Compound & Space group & System & Theory & Remark & Ionization energy [eV] & lab value \\
\hline
BN & - & sulfur replacing nitrogen in a sheet, 1 in 16 & PBE0+D4 & doubtful & 3.51 & - \\
tetragonal Ga$_2$AlAs$_2$Sb & No. 119 & (100) slab, 4.2 Å film & MS2 & - & 5.12 & - \\
GaSb-I & - & (110) slab, 8.8 Å film & DFT-PBE & - & 4.53 & ionisation energy 4.76 eV (single crystal, (110) face, photoelectric threshold) \\
zinc-blende AlN & - & (110) slab, 9.3 Å film & DFT-r2SCAN & - & 5.83 & AlN (P63mc): ionisation energy 9.5 eV (air-exposed epitaxial film, unchanged after sputter and anneal, synchrotron ARUPS) \\
orthorhombic NaSbSeTe & No. 31 & 2D form, 1 layer & DFT-HSE06 & - & 4.77 & - \\
InGa$_2$Al$_3$Te$_6$ & - & neutral missing gallium atom in a sheet, 36-atom cell & HSEsol & doubtful & 5.57 & - \\
trigonal ZrAsBr & No. 156 & 2D form, 2 layers & HSEsol & doubtful & 4.91 & - \\
ZB GaAs & - & (110) slab, 16.3 Å film & HSE06@PBE & - & 5.25 & ionisation energy 5.5 eV (zinc blende, single crystal, (110) face, cleaved in UHV) \\
monoclinic ThTe$_2$I$_2$ & No. 12 & 2D form, 2 layers & r2SCAN+rVV10 & - & 5.66 & - \\
ZrSn3S8 & P2/m & sheet, 2 layers & PBE+D3(BJ) & - & 6.60 & - \\
tetragonal Ga$_2$AlP$_3$ & No. 119 & (100) slab, 7.7 Å film & DFT-PBEsol & - & 5.50 & - \\
SnPtTeSSe$_2$ & - & 2D form & DFT-PBE & doubtful & 5.34 & - \\